Simulation summary

When hafnium-site indium (InHf) in HfO2 (Pca2_1) (charge +1, spin 1, about C1 symmetry, nucleus: O with 3 Hf at 2.04 to 2.25 Å, 2.42 Å from the atom with the most spin) is calculated with HSE06 (remark: a lower, rearranged state exists; the electron may be partly the host's own), the net p spin on the atom (in its PAW sphere) is 0.180 electrons.